Computed values

Calculations on ZrV3Ru4 (#123) with r2SCAN (remark: doubtful) yield an E_form of -0.36 eV/atom.
Calculations on YPd3Ga4 (#123) with HSE06 yield an E_form of -0.74 eV/atom.
Calculations on SnSi5N8 (Pm) with PET-MAD-S 1.6 (machine-learned potential) yield an E_form of -0.96 eV/atom.
Calculations on strontium metatantalate (SrTa2O6) (#12) with MACE-MPA-0 (machine-learned potential) yield an E_form of -3.18 eV/atom.